Task: estimate the mTASK result for C12H14Cl2N2O8 (P-1, no. 2).
Answer: calculated band gap 4.30 eV

Task: estimate the HSE result for Mn3Ge (Pm-3m, no. 221) (ferromagnetic alignment).
Answer: calculated band gap 0.00 eV
Measurements on Mn3Ge (phase not stated) find a band gap of 0 eV (a metal, no gap).

Task: estimate the WC result for NiFe3 (R-3m, no. 166).
Answer: calculated band gap 0.00 eV

Task: estimate the vdW-DF result for RuPtCu2Al2 (Fmm2).
Answer: calculated band gap 0.00 eV

Q: What does GGA-PBEsol give for Hg3CdS4 (P-43m, no. 215) ((110)-plane biaxial strain: +3%, cell clamped out of plane)?
A: The calculated band gap is 0.00 eV.

Q: What does HSE give for Sr3Sb2P (P-62m, no. 189)?
A: The calculated band gap is 0.47 eV.

Task: estimate the LDA result for MgPb3Sn2Se6 (P3m1) (+2% uniaxial strain along [11-20]).
Answer: calculated band gap 0.00 eV

Task: estimate the GGA-PBEsol result for rock-salt indium arsenide (under 2 GPa).
Answer: calculated band gap 0.00 eV
Measurements on InAs (cubic, F-43m) at ambient pressure find a band gap of 0.36 eV (300 K).

Q: What does GW (G₀W₀@r2SCAN) give for aluminum selenide (Al2Se3) (Pna2_1, no. 33) (-1.6% strain applied along the [100] axis)?
A: The calculated band gap is 2.10 eV.
In experiments on unstrained Al2Se3 (wurtzite, P63mc), the band gap is 3.1 eV (298 K).

Q: What does GW (G₀W₀@HSE06) give for HgSb2SeSCl2 (Cm, no. 8) (under biaxial strain of -1% in the (100) plane)?
A: The calculated band gap is 2.21 eV.

Task: estimate the GGA-PBEsol result for VMgO3 (Cmcm, no. 63) ((010)-plane biaxial strain: -3%, cell clamped out of plane).
Answer: calculated band gap 0.83 eV

Task: estimate the GGA-PBEsol result for Ag2ZnI4 (Aem2).
Answer: calculated band gap 1.31 eV

Q: What does HISS give for RhFeReGe (F-43m, no. 216)?
A: The calculated band gap is 0.00 eV.

Task: estimate the HSE12 result for Be2CdMgTe4 (P3m1, no. 156).
Answer: calculated band gap 2.66 eV

Q: What does mBJ give for Rb2Hg3Sn2S8 (P-1)?
A: The calculated band gap is 2.64 eV.
Experimentally, Rb2Hg3Sn2S8 (monoclinic) has a band gap of 2.4 eV.

Q: What does LAK give for VTiGe2 (Pmm2, no. 25)?
A: The calculated band gap is 0.00 eV.